DFT results

Formula, Symmetry, System, Method, Remark, Result
aqueous-phase [Co(C2H7O7P2)(H2O)4]+, -, "octahedral, quartet, ligand bound by 2 phosphoryl O, protonated at alcohol O and phosphoryl O ×3; ligand, in any protonation state: 1-hydroxyethane-1,1-diphosphonate", ωB97M-V/SMD//B3LYP-D4 with 12 explicit outer waters, -, total IAO charge on the outer water molecules 0.42 e
"GaN:Ca (layered hexagonal, planarity enforced, Ca = 12.5% of cations, compensating V_N = 4.17% of N sites)", -, "fully relaxed, single Ga42Ca6N46 SQS", HSE06 on r2SCAN+rVV10 geometries, not checked against measurements, total energy relative to the wurtzite structure 344.6 meV per formula unit
tetragonal Si2 W1, I4/mmm, "C11b structure, (001)[110] shear, all other stress components relaxed", DFT-r2SCAN, -, shear stress based on instantaneous area at a shear strain γ of 21% 36.8 GPa; shear stress based on instantaneous area at a shear strain γ of 24.5% 38.8 GPa; shear stress based on instantaneous area at a shear strain γ of 28% 39.5 GPa; shear stress based on instantaneous area at a shear strain γ of 29.8% 38.9 GPa
an O vacancy near the interface of amorphous Al2O3 on amorphous In3GaZn2O8, -, "0.4 Å into the amorphous Al2O3 from interface 2, total charge +1, reaction: H in the O vacancy → the vacancy + H on a nearby anion", HISS, one path at one site in one model; the products have a lower arrangement; not checked against measurements, "Ea,rev 0.52 eV; reaction energy, ΔE 1.26 eV"
hexagonal Mo1 P1, P-6m2, ruthenium hopping between interstitial positions, RPBE on r2SCAN geometries, not checked against measurements, "migration energy in the (001) plane 1.45 eV; migration barrier in all three dimensions 1.63 eV; transition-state solution energy of Ru, highest saddle, vs. elemental bulk Ru 6.72 eV"
amorphous 4:1:1 indium-gallium-zinc oxide, -, "O atom (bonded to 2 In and 1 Ga; 2.61 Å from the defect) at interstitial H (charge +1; as a hydroxyl; nearest metals Zn at 2.5 Å, In at 2.6 Å, Ga at 2.6 Å, In at 2.7 Å and In at 3.0 Å)", LAK on r2SCAN geometries, such values missed their lab check; a learned potential made the glass, C_Q(¹⁷O) 4.30 MHz
amorphous 1:1:2 indium-gallium-zinc oxide, -, "Ga atom (bonded to 4 O; 3.85 Å from the defect) at an O vacancy (charge 0; the missing O was bonded to 1 In, 1 Ga and 2 Zn; nearest metals Zn at 1.6 Å, In at 1.9 Å, Zn at 2.3 Å, Ga at 2.5 Å and Zn at 3.2 Å)", DFT-r2SCAN, such values missed their lab check; a learned potential made the glass; it may ionize in a larger cell; includes a lasting rearrangement of the glass, C_Q(⁷¹Ga) 12.1 MHz; asymmetry ηQ of the quadrupole coupling tensor 0.18
bare a-InGaZnO4, -, "surface Zn atom (bonded to H and 3 O; 1.6 Å below the adsorbate-free surface's top heavy atom) beside intact adsorbed SiH3(NiPr2), areal coverage of 0.86 per square nanometer", r2SCAN ΔSCF on r2SCAN+rVV10 geometries, "its lab check passed, but had no case like this; one small patch, and a learned potential made the glass; partly dissociated, with a bond stretched by over 18%; its calibration, in a metal, may not carry over; at best metastable, as a reacted form is lower; a bond of the surface opens", "EB(Zn 2p3/2) (adsorbate-free surface E_vac = 0, calibrated to one experimental line) 1027.26 eV"
cubic N1 Ta1, Fm-3m, "vacancies created by randomly removing N atoms, 6% of N sites, equivalent to 2.9 per 100 total lattice sites", r2SCAN on PBEsol geometries, the perfect host distorts too, approximate Ta share of the projected DOS at the Fermi level 88 %; approximate N share of the projected DOS at the Fermi level 12 %
"Ru(EtCp)2 adsorbed on Ge(100)-(2×1), with one Cl on each dimer atom", -, "adsorbed without dissociation, 0.78/nm²", HSE06-D3//r2SCAN+rVV10, "not checked against measurements; the gap nearly closes, so it's sensitive to the cell and method", adsorption energy (negative if bound) -0.71 eV
SiCl3(a) → SiCl2(a) + Cl(a) on the Cu(111) facet, -, -, RPBE//rev-vdW-DF2, not checked against measurements, reaction energy with each species adsorbed separately 0.06 eV
vacant S site near the amorphous Al2O3/monolayer MoS2 interface, -, "1.5 Å into the monolayer MoS2 from interface 1, total charge +1, reaction: H in the S vacancy → the vacancy + H on a nearby anion", HSE06+D3(BJ) + transition-state theory with a kT/h prefactor, one path at one site in one model; an end point may not be fully relaxed; the path dips below its end; not checked against measurements, "log10 kr (s⁻¹, ZPE-corrected, T = 125 °C) -17.8; log10 kr (s⁻¹, ZPE-corrected, T = 400 °C) -5.0"
short-circuited WN(0001)/ZrO2(111)/WN(0001) capacitor with a polar Pca2_1 film and W-terminated electrodes, -, "6 cation planes thick, NiAs-type WN strained to fit the film, abrupt single-domain model, polarization counted from cubic fluorite, at the interface that the polarization points toward", r2SCAN+rVV10, not checked against measurements, "density of atomic contacts across the interface between film-side O and electrode-side W 10.9 per nm²; closest O(film)···W(electrode) contact 2.02 Å; average O–W contact length (O in the film, W in the electrode) 2.15 Å; density of atomic contacts across the interface between film-side Zr and electrode-side W 32.8 per nm²; closest Zr(film)···W(electrode) contact 2.90 Å; average Zr–W contact length (Zr in the film, W in the electrode) 3.37 Å"
GaAs, F-43m, "Si on As's site at the As core of the 90° Shockley partial, Burgers vector 1/6⟨112⟩, line along ⟨110⟩, glide plane (111), core structure: glide set, with the double-period reconstruction, one defect per 16.0 Å of line", HSE06 on r2SCAN geometries, "the same calculation in r2SCAN missed its lab check in Si; includes the potential of a charged line, which depends on the cell", binding energy to the dislocation in charge state -1 (positive = attractive) 0.94 eV
"ZrO2(100) thin-film capacitor (tetragonal P42/nmc phase, Mo(110) electrodes, short-circuited)", -, "8 cation planes thick, clamped to the polar phase's lattice, pseudocubic indices, fourfold axis in the plane along the polar phase's long axis, bcc Mo strained to fit the film, abrupt single-domain model, at the wider of its two interfaces", r2SCAN+rVV10, not checked against measurements, "density of atomic contacts across the interface between film-side O and electrode-side Mo 18.8 per nm²; closest O(film)···Mo(electrode) contact 2.09 Å; average O–Mo contact length (O in the film, Mo in the electrode) 2.20 Å; density of atomic contacts across the interface between film-side Zr and electrode-side Mo 27.5 per nm²; closest Zr(film)···Mo(electrode) contact 2.72 Å; average Zr–Mo contact length (Zr in the film, Mo in the electrode) 3.34 Å"
layered hexagonal (held flat) Al0.83Sc0.17N with Ga on 33.3% of the cation sites, -, "stress-free, one quasi-random Al24Ga16Sc8N48 cell", DFT (LDA), not checked against measurements, total energy relative to the wurtzite structure 216.0 meV per formula unit
reaction Ru(Me-amd)* + H* → Ru* + HMe-amd* on Al-terminated RuAl(100), -, "HMe-amd: N,N'-dimethylacetamidine, Me-amd: N,N'-dimethylacetamidinate", r2SCAN+rVV10//rev-vdW-DF2, "the same calculation in rev-vdW-DF2 missed its lab check; the saddle is only one stage's, and another may be higher; a lower path, on which other bonds change too, may exist; DFT didn't follow the whole path", activation barrier with respect to the separately adsorbed reactants 1.35 eV
gaseous Ru(CO)(PF3), -, name: carbonyl(trifluorophosphine)ruthenium, binary-encounter-Bethe (BEB) theory on Hartree-Fock orbitals with an ωB97M-V threshold, not checked against measurements; Hartree-Fock's electronic state may differ from DFT's; a ground state's spin is unsure, total ionization cross section at an incident electron energy of 8 eV 0.0809 Å²; total ionization cross section at an incident electron energy of 10 eV 0.472 Å²; total ionization cross section at an incident electron energy of 12 eV 1.24 Å²; total ionization cross section at an incident electron energy of 15 eV 2.40 Å²; total ionization cross section at an incident electron energy of 20 eV 4.39 Å²; total ionization cross section at an incident electron energy of 30 eV 8.31 Å²
aminated m-HfO2(001) (initially 3.8 μ-NH2 nm⁻² and 3.8 μ-OH nm⁻²) at an adsorbed HF coverage of 7.6 nm⁻², -, lateral cell area of 1.05 nm², HSE06//r2SCAN+rVV10, "a rebuilt layer, which a real surface needn't reach; the starting surface has a lower form", E_HOMO of the slab (vs. vacuum level) -5.68 eV; conduction band edge position of the slab vs. vacuum -0.53 eV
fcc Cu(111) / 4 atomic planes of CsCl-type NiAl(110) / fcc Cu(111) junction, -, "layers given from bottom to top, coincidence supercell of 16:8:16 surface cells, strain ≤ 3.3%, close-packed directions rotated by 10° then 10° from one crystal to the next, both leads in the same orientation", DFT-PBEsol, the same calculation in r2SCAN missed its lab check; an idealized interface, W_adh (NiAl/upper Cu) 2.88 J m⁻²
cubic Te1 Zn1, F-43m, "As solute atom at an Te lattice site, coherent TB on (111),, rotational twin, charge state -1", PBEsol on r2SCAN geometries, not checked against measurements, "dopant segregation energy at the site closest to the fault plane, taken from the side of the polar fault with the lower dopant energy, negative values meaning segregation is favored 0.024 eV; dopant segregation energy at the most favorable site near the fault, taken from the side of the polar fault with the lower dopant energy, negative values meaning segregation is favored 0.000 eV"
clean Ru(0001) surface after uptake of 11.9 Br atoms/nm², -, "removal of one surface atom as RuBr2(g), lateral cell area of 0.76 nm²", rev-vdW-DF2//r2SCAN+rVV10, "not checked against measurements; a rebuilt layer, which a real surface needn't reach; an upper bound", "E_removal (easiest site found, any ligands from the surface) 2.67 eV"
"(110) facet of CsCl-type RuSi, Ru/Si-terminated, with adsorbed CH3O", -, simulation cell of 0.97 nm² in the surface plane, RPBE//rev-vdW-DF2, not checked against measurements; the surface itself rearranges, "adlayer energy of formation normalized per adsorbate, 9.3 adsorbates per nm², reference gases CH4, H2O and H2 1.68 eV"
wurtzite GaN, P63mc, "Al on Ga's site next to interstitial N, charge +2, spin 1/2, about C1 symmetry, nucleus: N with 4 Ga at 1.88 to 1.95 Å, 3.84 Å from the atom with the most spin", DFT-HSE06, -, l = 1 component of the spin population in the atom's PAW sphere 0.021 electrons
Si, Fd-3m, "Ge on Si's site at the Frank partial of interstitial type, Burgers vector 1/3⟨111⟩, line along ⟨110⟩, fault plane (111), core structure: 5/7 ring, with every atom fourfold, one defect per 15.4 Å of line", DFT-r2SCAN, -, "nearest-neighbor distance of Ge in bulk, q = 0 2.39 Å; Löwdin charge of Ge in the bulk, charge state 0 -0.08 e; defect-induced volume change upon relaxation in the bulk, charge 0 2.2 Å³"
α-cristobalite SiO2(101) with 4.9 single silanols per nm², -, "C atom (in C12H34HfN4; bonded to 3 H and C; one of 4 alike) of reacted Hf(NEtMe)4 (turned into C12H34HfN4 (with H2 from the slab, on O)), coverage 0.61 per nm²", r2SCAN ΔSCF on r2SCAN+rVV10 geometries, "its lab check passed, but had no case like this; other products may be lower", "EB(C 1s) (adsorbate-free surface E_vac = 0, calibrated to one experimental line) 291.10 eV"
amorphous In-Ga-Zn oxide (In:Ga:Zn = 5:1:6), -, "O atom (bonded to 3 In and 1 Zn; 3.79 Å from the defect) at interstitial H (charge +1; as a hydroxyl; nearest metals Zn at 2.2 Å, Zn at 2.3 Å, Zn at 2.4 Å, In at 2.8 Å and In at 2.9 Å)", DFT-r2SCAN, such values missed their lab check; a learned potential made the glass, C_Q(¹⁷O) 3.19 MHz; asymmetry ηQ of the quadrupole coupling tensor 0.77
additional ruthenium atom in the amorphous HfSiO4 matrix, -, "charge state 0, averaged over the lowest-energy site in each cell", DFT-r2SCAN, not checked against measurements; a learned potential made the glass, solution energy referenced to bulk Ru 3.56 eV; solution energy with a gas-phase Ru atom as reference -2.71 eV
"ZrO2 (polar orthorhombic, No. 29) doped with La on 3.12% of cation sites and Cl on 1.56% of anion sites", -, "fully relaxed, single Zr31LaO63Cl SQS", DFT (LDA), not checked against measurements, a-axis lattice constant 5.243 Å; b-axis length 5.053 Å; c-axis lattice constant 5.059 Å
Gd-doped tetragonal (P42/nmc) Hf0.5Zr0.5O2 with Gd on 12.5% of cation sites and compensating vacancies on 3.12% of O sites, -, "-2% biaxial strain relative to the polar phase's (111) plane, lowest-energy orientation for this phase, one Hf14Zr14Gd4O62 SQS cell", r2SCAN+rVV10, "the tetragonal cell is distorted, and is tetragonal only on average; nearer to cubic than to tetragonal", average AIM (Bader) charge of Gd 2.21 e; average AIM (Bader) charge of Hf 2.73 e; average AIM (Bader) charge of Zr 2.69 e; average AIM (Bader) charge of O -1.37 e
amorphous In-Zn oxide (In:Zn = 1:1), -, "In atom (bonded to 5 O; 2.87 Å from the defect) at interstitial H (charge -1; as H on metal; nearest metals In at 2.0 Å, In at 2.0 Å, Zn at 2.8 Å, In at 2.9 Å and In at 3.8 Å)", DFT-r2SCAN, "such values missed their lab check, which had only other elements; a learned potential made the glass; usually not the lowest form at this charge", ¹¹⁵In quadrupolar coupling constant C_Q -140 MHz; asymmetry ηQ of the quadrupole coupling tensor 0.42
NiCp adsorbed on Al/Ni-terminated NiAl(110) precovered with 3.7 I per nm², -, simulation cell of 1.64 nm² in the surface plane, RPBE//rev-vdW-DF2, the same calculation in rev-vdW-DF2 missed its lab check on clean surfaces; the clean surface's cell may differ in width, "E_ads − E_ads(clean surface), positive if weaker 0.02 eV"